According to ωB97M-V//ωB97X-D3(BJ), gaseous Ti(OMe)4(OH2) (name: aquatetramethoxotitanium) has a Ti 3d share of the extra electron's orbital in the fragmented anion of 82 %, a O 2p share of the extra electron's orbital in the fragmented anion of 7 %, a share of the extra electron's orbital in the fragmented anion that lies outside the free atoms' occupied shells of 8 % and a root-mean-square radius of the extra electron's orbital in the fragmented anion of 1.1 Å.